Computed values

We ran r2SCAN+U on Ti$_3$SnO$_8$ (space group Pmma) and found that its volume per atom is 12 Å³/atom.
When KNi$_4$O$_8$ (space group R$\bar{3}$m) is calculated with r2SCAN+U+rVV10, the volume per atom is 13 Å³/atom.